LiBiSn$_2$O$_6$ in P4/mmm was studied in SevenNet-0+D3(BJ) (machine-learned potential), where its C$_{44}$ equals 60.76 GPa, its Poisson's ratio (Hill) equals 0.295, its polycrystalline longitudinal sound velocity equals 6.138 km/s, its polycrystalline transverse sound velocity equals 3.308 km/s and its elastic Debye temperature θ$_D$ equals 464.7 K.

Within DFT-PBE, Li$_4$NbO$_4$ in I4/m (+2% isotropic strain within the (001) plane) is found to have a DOS near E$_F$ (about ±0.2 eV) of 0.029 states/eV per atom.

rhombohedral BaTiO$_3$ in R3m was studied in DFT-PBE, where its ΔE relative to Pm$\bar{3}$m equals -13.36 meV/atom.

quadruple perovskite CaCu$_3$Cr$_4$O$_{12}$ was studied in PBE+U, where its lattice parameter along the a axis equals 7.379 Å. As measured, it has a = 7.265 Å (CaCu3Mn4O12 type).